Q: What does HSE06 give for the (010) surface of lithium azide (LiN3) (C2/m) (6.6 Å film)?
A: The surface energy is 0.1 J/m².

Task: estimate the OFR2 result for a (1 1 0)-oriented surface of cubic TiCoNiZn intermetallic (F-43m, No. 216) (10.2 Å thick film) (remark: doubtful: it includes the strain energy of another functional's geometry).
Answer: surface energy 2.1 J/m²

Q: What does vdW-DF give for a (1 1 0)-oriented surface of orthorhombic scandium indium zinc selenide (ScInZnSe3) (Cmcm, No. 63) (11.2 Å thick film) (remark: doubtful: it includes the strain energy of another functional's geometry)?
A: The surface energy is 0.5 J/m².

Q: What does PET-OMAD-S (machine-learned potential) give for a (11-20)-oriented surface of trigonal lithium zirconium selenide (LiZrSe2) (P-3m1, No. 164) (11.0 Å thick film)?
A: The surface energy is 0.8 J/m².

Q: What does MACE-MPA-0 (machine-learned potential) give for a (11-20)-oriented surface of rhombohedral Ni3AuSn6 intermetallic (R-3m, No. 166) (8.5 Å thick film)?
A: The surface energy is 0.7 J/m².

Q: What does PET-MAD-S 1.6 (machine-learned potential) give for a (1 1 0)-oriented surface of tetragonal Ag2Cu intermetallic (P4/nmm, No. 129) (8.0 Å thick film)?
A: The surface energy is 1.2 J/m².

Q: What does EAM (force field) give for a (1 1 0)-oriented surface of tetragonal CoPtCu intermetallic (P4mm, No. 99) (5.7 Å thick film)?
A: The surface energy is 2.3 J/m².

Q: What does BEEF-vdW give for a (1 1 0)-oriented surface of cubic cobalt aluminum silicide (Co2AlSi) (Fm-3m, No. 225) (7.9 Å thick film) (remark: doubtful: it includes the strain energy of another functional's geometry)?
A: The surface energy is 1.7 J/m².

Q: What does HSE12 give for a (0 0 1)-oriented surface of tetragonal MgZrSn intermetallic (P4/nmm, No. 129) (7.8 Å thick film) (remark: doubtful: it includes the strain energy of another functional's geometry)?
A: The surface energy is 1.3 J/m².

Q: What does r2SCAN+D3(BJ) give for the (110) surface of half-Heusler LiZnAs (F-43m) (16.6 Å film)?
A: The surface energy is 0.8 J/m².

Task: estimate the BEEF-vdW result for the (100) surface of Sc2ZrIn (I4/mmm) (6.6 Å film).
Answer: surface energy 1.4 J/m²

Task: estimate the BLYP result for a (1 1 0)-oriented surface of tetragonal zirconium titanium chromium nitride (Zr2Ti2CrN5) (I4/mmm, No. 139) (8.7 Å thick film) (remark: doubtful: it includes the strain energy of another functional's geometry).
Answer: surface energy 0.9 J/m²

Q: What does PBEsol give for the (001) surface of MnIr2Ni6 (P-1) (5.4 Å film) (remark: not the ground state)?
A: The surface energy is 2.8 J/m².

Q: What does r2SCAN give for a (0 1 0)-oriented surface of monoclinic lutetium yttrium oxide (LuYO4) (Cm, No. 8) (7.3 Å thick film)?
A: The surface energy is 1.5 J/m².

Q: What does PBEsol give for the (11-20) surface of Sr2AgO2Br (R-3m) (8.0 Å film)?
A: The surface energy is 0.6 J/m².

Q: What does PBEsol give for a (1 0 1)-oriented surface of tetragonal CoCuSn4 intermetallic (P4/mmm, No. 123) (10.8 Å thick film)?
A: The surface energy is 0.7 J/m².